Calculated properties

InGa5P6 (0 1 0) surface (space group Cm), 17.5 Å thick film by PBE+D3 -> ionization potential (IP) 5.2 eV
WS2, atomically thin sheet by GGA-PBEsol -> conduction band minimum below the vacuum level 3.8 eV
SnCSi22 (space group P1) by GFN1-xTB (tight binding) -> polycrystalline longitudinal sound velocity 7.920 km s⁻¹, shear sound speed (polycrystalline) 4.409 km s⁻¹, Debye temperature from elastic wave velocities 528.9 K
Ta4NbC5 (space group R-3m) by LDA -> density of states N(E) averaged over approximately E_F ± 0.4 eV 0.322 states/eV per atom
Sc2O3 (space group R-3c), (0001) surface, 9.4 Å film by vdW-DF2 -> ionization potential (IP) 8.3 eV
Sr3Ca5In2Bi2 (space group Fmm2) by r²SCAN -> ρ_calc 4.204 g/cc, mean nearest-neighbour distance 3.274 Å, unit-cell edge length a 10.11 Å, b 10.12 Å, unit cell dimension c 17.16 Å, mean nearest-neighbour (NN) distance of calcium for a coordination number of 12 3.730 Å
wurtzite BP (space group P63mc), neutral B vacancy, 48-atom cell by GGA-PBEsol -> average outward displacement of the defect's nearest neighbors -0.048 Å, largest displacement magnitude among host-lattice atoms 0.069 Å
AgCu6 (0 0 1) surface (space group C2/m), 5.7 Å thick film by r²SCAN -> mean nearest-neighbour distance 2.488 Å, geometric slab thickness excluding atomic radii 4.798 Å, smallest interatomic separation 2.459 Å
HfN (11-20) surface (space group P63mc), 5.2 Å thick film by GGA-PBE -> WF 3.1 eV [lab value: HfN (Fm-3m): work function = 3.7 eV]
Co4HfZrSi4 (space group C2/m), (010) surface, 7.4 Å film by r²SCAN -> WF 4.6 eV
α-MoSi2 by LDA -> unit-cell edge length a 3.176 Å, unit cell dimension c 7.782 Å, ρ_calc 6.436 g/cc, mean nearest-neighbour distance 2.572 Å, smallest interatomic separation 2.566 Å [lab value: a = 3.2, c = 7.861 Å (tetragonal CaC2 type), density = 6.31 g/cm³ (given as specific gravity)]
LiLa2FeO6 (space group R-3), Co substituting for Fe, 1 in 4 by r²SCAN -> largest single-site spin moment (m_max) 2.539 μB
FeCoPd (space group P3m1) by GGA-PBEsol -> V/N 12 Å³/atom
pyrite-type RhTe2 (0 0 1) surface, 6.4 Å thick film by MACE-MPA-0 (machine-learned potential) -> surface energy 0.5 J m⁻²
Janus PtSSe (space group P3m1), sheet, 1 layer by PBE+D3(BJ) (remark: doubtful) -> conduction band minimum below the vacuum level 4.8 eV
TiTaSi4 (space group F222), neutral Ti antisite on the Ta site, vs. pure elements, 36 atoms/cell by r²SCAN -> ΔE_f -0.3 eV